At the MGGAC level, Cd6S3SeTe2 in P3m1 shows a hole mass (harmonic mean over directions) of 0.416 m_e.

At the r2SCAN+D3(BJ)-ATM level, trigonal silver fulminate (AgNCO) (12 GPa) shows a lowest optical phonon at the zone centre (negative if imaginary) of -42.59 cm⁻¹, a mean electronic relative permittivity of 4.517, a long-wavelength refractive index (mean over directions) of 2.125 and a birefringence (extraordinary less ordinary index) of 0.557.

At the HSE level, orthorhombic HfTi₂GeO₈ in Imm2, #44 shows a calculated band gap of 3.22 eV.

At the DFT-LDA level, Ti2FeH2 in I4/mmm shows a lowest optical phonon at the zone centre (negative if imaginary) of 191.6 cm⁻¹.